First-principles data

formula & symmetry & theory & remark & ΔE$_{mix}$ vs. R$\bar{3}$m B$_{6}$C and R$\bar{3}$m B$_{6}$Si [meV per atom] \\
\hline
B12SiC & R3m & RPA@r²SCAN & doubtful: the cell and its end members may not have kept one structure & 15.47 \\